PW91 gives Ga3ScO6 (Cm) an enthalpy of formation of -2.3 eV atom⁻¹.